compound; space group; system; theory; remark; workfunction [eV]
V-Cu-Al compound VCuAl; -; slab cut parallel to the (001) plane, around 8 angstroms thick, outermost copper swapped out for silver; HISS; -; 4.56
TiCo4Ge6 (titanium cobalt germanide); I-42m; (100) facet, slab thickness = 9.1 Å; HSE; doubtful; 4.36
BaCuSi (barium copper silicide); P4/nmm; (100) facet, slab thickness = 10.4 Å; r2SCAN+SOC; -; 2.71
Nb-W compound Nb4W3; -; slab cut parallel to the (0001) plane, ~13 Å thick ({111} of the parent cubic lattice), outermost W replaced by Cr; vdW-DF-cx; -; 4.35
Nb-Cu compound Nb2Cu; P4/nmm; (100) facet, slab thickness = 8.1 Å; r2SCAN+SOC; -; 3.58
Ni-Ag-In compound Ni2AgIn; P-3m1; (10-10) facet, slab thickness = 5.8 Å; r2SCAN+rVV10; -; 4.26
La-Sc-Cu compound LaScCu4; P6/mmm; (10-10) facet, slab thickness = 11.0 Å; HSE; -; 3.89
Sc-Hf-Ir-Pd compound ScHfIrPd; F-43m; (110) facet, slab thickness = 11.5 Å; HISS+SOC; -; 3.88
SnGeSe2; -; Bi substituting for Se (next to 2 Ge and 1 Sn) in a sheet, 1 in 16; HSE; doubtful: it relaxed to a cell whose proportions differ from the given one's by over 8%; 4.08
TaMo2Se6 (tantalum molybdenum selenide); Cm; isolated sheet, 2L; r2SCAN+rVV10; -; 5.57
Zr2IrP (zirconium iridium phosphide); P2_1/m; (010) facet, slab thickness = 5.7 Å; r2SCAN+rVV10; -; 3.72
Ni2Cu3Al3; P-62m; (10-10) surface, 16.8 Å film; r²SCAN; -; 4.65
YTe2 (yttrium telluride); -; slab cut parallel to the (100) plane, thickness t ≈ 11 Å; DFT-LDA; -; 5.44
Pt2Se3Te; Pm; sheet, 3 layers; rVV10; doubtful; 4.57
Ba-Sr-Zn compound BaSr3Zn2; C2/m; (110) facet, slab thickness = 12.8 Å; HSE; -; 2.55
Ni-Bi compound NiBi4; P4/nbm; (100) facet, slab thickness = 9.7 Å; SG4; -; 3.56
Nb-Ni compound NbNi; P4/mmm; (101) facet, slab thickness = 13.2 Å; r2SCAN+rVV10; -; 4.75
YScN2; I41/amd; (001) surface, 9.3 Å film; DFT-LDA; -; 3.55
Ta-Nb compound Ta11Nb; Cmmm; (010) facet, slab thickness = 20.9 Å; HSEsol; -; 5.00
Nb-In compound Nb3In; P4/mmm; (110) facet, slab thickness = 9.6 Å; r2SCAN+SOC; -; 4.67
NbPtCu; P-6m2; (11-20) surface, 4.3 Å film; r²SCAN; -; 4.85
Ca2LaAg2Ge2 (calcium lanthanum silver germanide); R-3m; (11-20) facet, slab thickness = 11.4 Å; HSE; -; 3.20
Hf2VC3 (hafnium vanadium carbide); P-3m1; (10-10) facet, slab thickness = 10.9 Å; v2-sregTM; -; 3.43
Ti3Se2 (titanium selenide); I4/mmm; isolated sheet, 1L; mBEEF; -; 4.42